DFT results

[r2SCAN+rVV10] As4 Ca1 P2 Sr5 (Amm2): volume per atom = 28.9 Å3/atom
[DFT-HSE06] silicon carbide (P3m1), +3% strain along [112̄0], no Poisson relaxation: lowest optical phonon frequency at Γ (imaginary shown as negative) = 169.3 cm-1
[PET-OMat-S (machine-learned potential)] Ag2 Au2 Ba2 Ge3 Sn1 (C2): bulk modulus = 56 GPa
[DFT-HSE06] Cl5 F1 Pb2 (I4mm): theoretical E_gap = 1.96 eV
[MACE-MPA-0 (machine-learned potential)] Hf2 Ir1 (P4/mmm): polycrystalline shear modulus in the Voigt-Reuss-Hill approximation = 41.10 GPa, Young's modulus E in the Hill approximation = 113.4 GPa, elastic modulus C11 = 195.9 GPa, elastic modulus C12 = 148.2 GPa, elastic modulus C13 = 135.7 GPa, elastic modulus C33 = 187.0 GPa
[vdW-DF2] Ni1 O3 Pt1 (R3̄) (remark: doubtful): effective mass of electrons = 3.39 mₑ
[DFT-r2SCAN] In1 La1 Mg1 Zn2 (F222): average DOS within approximately ±0.4 eV of the Fermi level = 0.529 states/eV per atom
[TM] B2 MnPd (Pm-3m), +1.2% biaxial strain in the (001) plane (remark: not the ground state): magnetization M = 2.22 μ_B/atom
[HSEsol] Cl6 Co1 Sn1 (R3̄): direction-averaged hole mass mh (harmonic mean) = 3.070 mₑ, largest on-site spin moment = 2.700 Bohr magnetons
[PET-OMAD-S+D3(BJ) (machine-learned potential)] Al1 K1 S2 (I4̄2d): bulk modulus = 37 GPa
[DFT-r2SCAN] Ca3 Mg1 N4 Rh4 (I4/mmm): calculated density = 5.604 g/cc, mean NN distance = 2.075 Å, a = 6.942 Å, unit cell dimension c = 7.528 Å, mean separation ⟨d⟩ between calcium and its 4 closest neighbors = 2.488 Å, mean separation ⟨d⟩ between magnesium and its 4 closest neighbors = 2.357 Å
[DFT-PBEsol] B1 N4 P1 Si1 (R3), under biaxial strain of +1.5% in the (101̄0) plane: strain energy per atom = 7.375 meV per atom, direction-averaged in-plane stress σip (positive for tension) = 6.573 GPa